First-principles data

Formula	Symmetry	Method	Remark	Formation energy [eV per atom]
Ba<sub>2</sub>NH	P-3m1	r²SCAN	-	-0.7
Mg<sub>4</sub>IrPdIn<sub>2</sub>	P-6m2	r²SCAN+rVV10	-	-0.4
NaScCuAgCl<sub>6</sub>	R3	AM05	-	-1.5
Nb8Ga	Fmmm	HSE06	-	-0.1
Cs2RbAsF6	Fm-3m	PET-MAD-S 1.6 (machine-learned potential)	-	-2.7
ScRhPtAu	Pmmm	rev-vdW-DF2	doubtful: it includes the strain energy of another functional's geometry	-0.8
Zr2WSi6	C222	vdW-DF2	-	-0.1
LaPtGa	P6<sub>3</sub>/mmc	r²SCAN	-	-1.1
LaLuTa<sub>2</sub>O<sub>8</sub>	C2	LAK	doubtful: it includes the strain energy of another functional's geometry	-3.6
CuSn<sub>3</sub>O<sub>4</sub>	Amm2	rVV10	-	-1.2
Ga<sub>2</sub>Al<sub>5</sub>N<sub>7</sub>	R3m	PET-OMat-S+D3(BJ) (machine-learned potential)	-	-1.3
Ti2N2O	I4/mmm	r²SCAN	-	-2.2